Calculated properties

In3Cu5O4 in C2/m by GGA-PBE => volume 17 Å³/atom
C3Ge2Si5 in P3m1 by GGA-PBE => volume 14 Å³/atom